Simulation summary

WC run on ScCu₂Al (space group #225), neutral Cu antisite on the Al site (Cu_Al), supercell size: 32 atoms, reference: pure elements (remark: doubtful: it includes the strain energy of another functional's geometry) finished: defect formation enthalpy ΔH_f = 1.34 eV
PET-OMat-S+D3(BJ) (machine-learned potential) run on BeMg₃S₄ (space group #121) finished: volume = 19.9 Å^3/atom
PBEsol run on CaAu2GaAl (space group P4/nmm), (100) surface, 4.3 Å film finished: electron work function = 3.79 eV
r2SCAN run on ZrGe₅N₈ (space group #82), neutral Ge monovacancy (V_Ge) (site 2 of 2), supercell size: 28 atoms, reference: pure elements (remark: doubtful: the cell, or its vacuum, may be too small for this result) finished: defect formation enthalpy ΔH_f = 6.21 eV